Calculations on Mg<sub>2</sub>ZrO<sub>4</sub> (space group C2/m) with DFT (r2SCAN) yield a hole eff. mass (directional harmonic avg.) of 0.995 m_0.

With DFT (r2SCAN), we obtain for CdPbF6 (space group R-3) (on the lattice of CdRhF6) a theoretical minimum vertical band gap of 3.120 eV.

Calculations on BaAsSi (space group P-6m2) with rev-vdW-DF2 yield a cell volume per atom of 28 Å3/atom.

Calculations on Mg2Y3Sn (space group P-3m1) with r2SCAN+SOC yield a theoretical band-gap energy of 0.0 eV.